Computed values

Q: What does HSEsol give for Sc3InSi4O14 [C2] (remark: doubtful: it includes the strain energy of another functional's geometry)?
A: The alloy formation enthalpy from the C2/m parent compounds In$_{2}$Si$_{2}$O$_{7}$ and Sc$_{2}$Si$_{2}$O$_{7}$ is 2.576 meV/atom.

Q: What does HSEsol give for ScInSi$_{2}$O$_{7}$ [C2] (remark: doubtful: it includes the strain energy of another functional's geometry)?
A: The alloy formation enthalpy from the C2/m parent compounds In$_{2}$Si$_{2}$O$_{7}$ and Sc$_{2}$Si$_{2}$O$_{7}$ is 3.979 meV/atom.